[r²SCAN] MoFeIr6 (space group P4/mmm, #123), tungsten-on-molybdenum substitution (W(Mo)), 1 in 4 (remark: not the ground state): energy of substitution = -0.10 eV
[r²SCAN] Ba2CuO3 (space group Immm, #71), antimony-on-copper substitution (Sb(Cu)), 1 in 5: energy of substitution = -0.55 eV
[HSE] ordered In0.5Al0.5As0.75Sb0.25 (space group P3m1, #156), sulfur-on-antimony substitution (S(Sb)), 1 in 4: energy of substitution = -0.11 eV
[SevenNet-l3i5 (machine-learned potential)] germanium nitride (Ge3N4) (space group P31c, #159), niobium-on-germanium substitution (Nb(Ge)) (site 2 of 2), 1 in 12: energy of substitution = -0.43 eV
[GGA-PBEsol] magnesium hexafluorostannate (MgSnF6) (space group R-3, #148), bismuth-on-tin substitution (Bi(Sn)), 1 in 4: energy of substitution = 2.86 eV
[PET-OMat-S (machine-learned potential)] manganese aluminum (MnAl) (space group Pm-3m, #221), magnesium-on-aluminum substitution (Mg(Al)), 1 in 16: energy of substitution = 1.34 eV
[r²SCAN] Zr3Ir (space group C2), Co substituting for Ir, 1 in 8: energy of substitution = 1.96 eV
[r²SCAN+rVV10] Sn6S2SeTe3 (space group C2/m, #12), bromine-on-tellurium substitution (Br(Te)) (site 2 of 2), 1 in 9 (remark: doubtful: the cells may differ in a second way, such as a distortion that only some of them made, so their differences needn't come from the stated change): energy of substitution = -0.28 eV
[MACE-MPA-0 (machine-learned potential)] Pt3Ni2CuAl9 (space group P3m1, #156), gold-on-platinum substitution (Au(Pt)) (site 1 of 3), 1 in 9: energy of substitution = 1.56 eV
[r²SCAN+rVV10] Zr2Pd4ZnAl (space group P-3m1, #164), cobalt-on-palladium substitution (Co(Pd)) (next to 4 Pd, 3 Zn and 4 Zr), 1 in 16: energy of substitution = 1.24 eV
[HSE] Ti3Mo3Al2 (space group R32, #155), lead-on-molybdenum substitution (Pb(Mo)), 1 in 12: energy of substitution = 0.85 eV
[PBEsol+D3(BJ)] Ga6PAs4Sb (space group Pmm2, #25), silicon-on-arsenic substitution (Si(As)) (site 3 of 4), 1 in 8 (remark: doubtful: it includes the strain energy of another functional's geometry): energy of substitution = 1.35 eV